Within r2SCAN on HSE06 geometries, the S_O–C_Si center in low quartz (silicon dioxide) (charge +1, spin 1/2, about C1 symmetry, nucleus: O with 2 Si at 1.61 Å, 3.17 Å from the atom with the most spin) (remark: in a test radical the isotropic part was over 25% off the all-electron value) is found to have an isotropic hyperfine interaction with the oxygen-17 nucleus of -9.55 MHz and an axial component of the ¹⁷O hyperfine tensor, (A∥ − A_iso)/2 of -2.82 MHz. Rh_Zn in zinc(II) oxide (ZnO) (charge 0, spin 3/2, about C3v symmetry, nucleus: O with 3 Zn at 1.96 Å and 1 Rh at 2.14 Å, 2.14 Å from the atom with the most spin) was studied in r2SCAN on HSE06 geometries (remark: in a test radical the isotropic part was over 25% off the all-electron value), where its isotropic hyperfine interaction with the oxygen-17 nucleus equals -23.6 MHz and its axial component of the ¹⁷O hyperfine tensor, (A∥ − A_iso)/2 equals -5.07 MHz. Pt on Al's site in α-Al2O3 (space group R-3c) (charge -2, spin 1/2, about C1 symmetry, nucleus: O with 3 Al at 1.78 to 1.88 Å, 2.54 Å from the atom with the most spin) was studied in PBEsol on HSE06 geometries (remark: this charge is never the stable one), where its isotropic hyperfine interaction with the oxygen-17 nucleus equals -32.0 MHz, its axial component of the ¹⁷O hyperfine tensor, (A∥ − A_iso)/2 equals -9.17 MHz, its ¹⁷O quadrupole coupling constant equals 2.17 MHz and its integrated spin magnetization in the atom's Voronoi volume equals 0.061 electrons. Within PBEsol on HSE06 geometries, Tc_Ti in antiferrodistortive strontium titanium oxide (charge +1, spin 1, about C1 symmetry, nucleus: O with 2 Ti at 1.87 to 2.04 Å and 2 Sr at 2.73 Å, 4.37 Å from the atom with the most spin, mean of 2 alike) (remark: some of the distortion may be the host's own) is found to have an isotropic hyperfine interaction with the oxygen-17 nucleus of -0.46 MHz, an axial component of the ¹⁷O hyperfine tensor, (A∥ − A_iso)/2 of -0.82 MHz, a ¹⁷O quadrupole coupling constant of -0.43 MHz and an integrated spin magnetization in the atom's Voronoi volume of 0.010 electrons. Within DD-PBE0 on HSE06 geometries, Bi_Y in bixbyite yttrium(III) oxide (charge -3, spin 1/2, on the Y site with 6 O at a mean 2.28 Å, about C1 symmetry, nucleus: O with 3 Y at 2.13 to 2.37 Å and 1 Bi at 2.41 Å, 2.41 Å from the atom with the most spin) (remark: this charge is never the stable one) is found to have an isotropic hyperfine interaction with the oxygen-17 nucleus of -21.5 MHz, an axial component of the ¹⁷O hyperfine tensor, (A∥ − A_iso)/2 of -9.69 MHz, a ¹⁷O quadrupole coupling constant of -2.53 MHz and an integrated spin magnetization in the atom's Voronoi volume of 0.078 electrons. Within r2SCAN on HSE06 geometries, the V_O–C_O center in β-gallia (charge -1, spin 1/2, on the O site with 3 Ga at a mean 1.91 Å and the O site with 4 Ga at a mean 2.01 Å, about Cs symmetry, nucleus: O with 3 Ga at 1.83 to 1.95 Å, 3.53 Å from the atom with the most spin, mean of 2 alike) (remark: this charge is never the stable one; in a test radical the isotropic part was over 25% off the all-electron value) is found to have an isotropic hyperfine interaction with the oxygen-17 nucleus of -8.23 MHz and an axial component of the ¹⁷O hyperfine tensor, (A∥ − A_iso)/2 of -1.58 MHz. La on Hf's site next to interstitial H in HfZrO4 (space group Pc) (polar orthorhombic phase, Hf and Zr in alternate (001) planes, charge -1, spin 1/2, about C1 symmetry, nucleus: O with 1 Hf at 2.10 Å, 2 Zr at 2.12 to 2.20 Å and 1 La at 2.50 Å, 2.2 Å from the atom with the most spin) was studied in DD-PBE0 on HSE06 geometries (remark: this charge is never the stable one), where its isotropic hyperfine interaction with the oxygen-17 nucleus equals -6.75 MHz, its axial component of the ¹⁷O hyperfine tensor, (A∥ − A_iso)/2 equals -5.40 MHz, its ¹⁷O quadrupole coupling constant equals 1.94 MHz and its integrated spin magnetization in the atom's Voronoi volume equals 0.055 electrons. The N_O–N_O center in hafnium orthosilicate (HfSiO4) (space group I4_1/amd, tetragonal) (charge -1, spin 1/2, about C1 symmetry, nucleus: O with 1 Si at 1.62 Å and 2 Hf at 2.18 to 2.23 Å, 2.85 Å from the atom with the most spin) was studied in DD-PBE0 on HSE06 geometries (remark: this charge is never the stable one), where its isotropic hyperfine interaction with the oxygen-17 nucleus equals -8.06 MHz, its axial component of the ¹⁷O hyperfine tensor, (A∥ − A_iso)/2 equals -2.56 MHz and its integrated spin magnetization in the atom's Voronoi volume equals 0.013 electrons. The V_O–Ca_Zr center in monoclinic zirconium oxide (space group P2_1/c, monoclinic) (charge -1, spin 1/2, on the O site with 3 Zr at a mean 2.09 Å, about C1 symmetry, nucleus: O with 3 Zr at 2.09 to 2.26 Å and 1 Ca at 2.34 Å, 4.54 Å from the atom with the most spin) was studied in HSE06, where its isotropic hyperfine interaction with the oxygen-17 nucleus equals -4.42 MHz, its axial component of the ¹⁷O hyperfine tensor, (A∥ − A_iso)/2 equals -2.97 MHz, its ¹⁷O quadrupole coupling constant equals 1.85 MHz, its EFG asymmetry parameter η equals 0.12, its integrated spin magnetization in the atom's Voronoi volume equals 0.036 electrons and its PAW-sphere s spin population of the atom equals 0.001 electrons. The V_Mg–Ti_Mg center in magnesia (MgO) (charge -2, spin 1, about C2v symmetry, nucleus: O with 6 Mg at 2.07 to 2.18 Å, 4.7 Å from the atom with the most spin, mean of 4 alike) was studied in HSE06, where its isotropic hyperfine interaction with the oxygen-17 nucleus equals -0.32 MHz, its axial component of the ¹⁷O hyperfine tensor, (A∥ − A_iso)/2 equals -0.12 MHz, its ¹⁷O quadrupole coupling constant equals 0.26 MHz, its EFG asymmetry parameter η equals 0.70 and its integrated spin magnetization in the atom's Voronoi volume equals 0.001 electrons. Within DD-PBE0 on HSE06 geometries, the Nb_Hf–Al_Hf center in baddeleyite-type hafnium dioxide (charge -1, spin 1/2, about C1 symmetry, nucleus: O with 2 Hf at 2.04 to 2.11 Å and 1 Nb at 2.06 Å, 2.06 Å from the atom with the most spin) is found to have an isotropic hyperfine interaction with the oxygen-17 nucleus of 0.81 MHz, an axial component of the ¹⁷O hyperfine tensor, (A∥ − A_iso)/2 of -3.01 MHz, a ¹⁷O quadrupole coupling constant of -1.44 MHz and an integrated spin magnetization in the atom's Voronoi volume of 0.028 electrons. The Si_Al–O_N center in aluminium nitride (AlN) (charge +1, spin 1/2, about Cs symmetry, nucleus: O with 3 Al at 1.82 Å, part of the defect, 2.6 Å from the atom with the most spin) was studied in HSE06 (remark: this charge is never the stable one), where its isotropic hyperfine interaction with the oxygen-17 nucleus equals -154 MHz, its axial component of the ¹⁷O hyperfine tensor, (A∥ − A_iso)/2 equals -19.6 MHz, its ¹⁷O quadrupole coupling constant equals 3.11 MHz, its EFG asymmetry parameter η equals 0.05, its integrated spin magnetization in the atom's Voronoi volume equals 0.156 electrons and its PAW-sphere s spin population of the atom equals 0.017 electrons. Within HSE06, Si on In's site next to Zn on In's site in bixbyite In2O3 (space group Ia-3) (charge +1, spin 1/2, on the In site with 6 O at a mean 2.19 Å and the In site with 6 O at a mean 2.19 Å, about C1 symmetry, nucleus: O with 3 In at 2.12 to 2.20 Å and 1 O at 2.23 Å, with the most spin) (remark: a lower, rearranged state exists) is found to have an isotropic hyperfine interaction with the oxygen-17 nucleus of -69.4 MHz, an axial component of the ¹⁷O hyperfine tensor, (A∥ − A_iso)/2 of -90.4 MHz, a ¹⁷O quadrupole coupling constant of -7.60 MHz, an EFG asymmetry parameter η of 0.07, an integrated spin magnetization in the atom's Voronoi volume of 0.569 electrons and a PAW-sphere s spin population of the atom of 0.013 electrons. Rh on Ti's site in rutile TiO2 (space group P42/mnm) (charge +1, spin 1, about Cs symmetry, nucleus: O with 2 Ti at 1.95 to 1.96 Å and 1 Rh at 1.99 Å, 1.99 Å from the atom with the most spin) was studied in HSE06, where its isotropic hyperfine interaction with the oxygen-17 nucleus equals 0.49 MHz, its axial component of the ¹⁷O hyperfine tensor, (A∥ − A_iso)/2 equals -3.00 MHz, its ¹⁷O quadrupole coupling constant equals -4.33 MHz, its EFG asymmetry parameter η equals 0.42, its integrated spin magnetization in the atom's Voronoi volume equals 0.060 electrons and its atomic p spin population ρ_p (PAW sphere) equals 0.044 electrons. The V_O–Zr_La center in hexagonal lanthanum(III) oxide (charge +2, spin 1/2, on the O site with 4 La at a mean 2.39 Å, about C3v symmetry, nucleus: O with 6 La at 2.59 to 2.82 Å, 2.59 Å from the atom with the most spin, mean of 3 alike) was studied in PBEsol on HSE06 geometries, where its isotropic hyperfine interaction with the oxygen-17 nucleus equals -6.17 MHz, its axial component of the ¹⁷O hyperfine tensor, (A∥ − A_iso)/2 equals -0.68 MHz, its ¹⁷O quadrupole coupling constant equals 0.48 MHz and its integrated spin magnetization in the atom's Voronoi volume equals 0.007 electrons. The S_P–O_P center in gallium(III) phosphide (GaP) (charge +1, spin 1/2, about Cs symmetry, nucleus: O with 3 Ga at 2.00 to 2.01 Å, part of the defect, 2.84 Å from the atom with the most spin) was studied in r2SCAN on HSE06 geometries (remark: this charge is never the stable one; in a test radical the isotropic part was over 25% off the all-electron value), where its isotropic hyperfine interaction with the oxygen-17 nucleus equals -136 MHz and its axial component of the ¹⁷O hyperfine tensor, (A∥ − A_iso)/2 equals -9.87 MHz.